SrLa₂Ag₂ [No. 127] | r2SCAN meta-GGA | atomic volume: 31.6 Å³ per atom
Ca₂MnB₁₀ [No. 55] | r2SCAN meta-GGA | ⟨V_Bader⟩(Ca): 12.4 Å³ | ⟨V_Bader⟩(Mn): 11.3 Å³ | ⟨V_Bader⟩(B): 9.8 Å³
Na3CuTi3S8 [R-3m] | r2SCAN meta-GGA | Cu-3d N(EF) per eV per Cu atom: 0.65 | Ti-3d N(EF) per eV per Ti atom: 1.13 | S-3p N(EF) per eV per S atom: 0.18
NpHAt₂ [No. 160] | r²SCAN+rVV10 | first-neighbor distance r(Np–H): 2.40 Å | first-neighbor distance r(H–At): 3.27 Å | first-neighbor distance r(Np–At): 3.29 Å
CsAlP₂Se₂S₅ [No. 5] | HSE06 hybrid DFT | theoretical Eg: 3.22 eV
BaBiTaO₆ [No. 163] | r2SCAN meta-GGA | band gap pressure coefficient: 31.0 meV/GPa | theoretical slope of Eg versus the natural logarithm of volume: -2.26 eV | theoretical volume deformation potential of the minimum direct band gap: -1.62 eV | bulk modulus (K): 72.7 GPa
Ba₄Mg₃Ga₂ [No. 12] | r2SCAN meta-GGA | first-neighbor distance r(Mg–Ga): 2.92 Å | dNN(Mg–Mg): 3.02 Å | first-neighbor distance r(Ba–Ga): 3.44 Å
Ru₃Rh [No. 187] | r2SCAN meta-GGA | stiffness coefficient c11: 582 GPa | stiffness coefficient c12: 196 GPa | stiffness coefficient c13: 178 GPa | stiffness coefficient c33: 636 GPa | stiffness coefficient c44: 147 GPa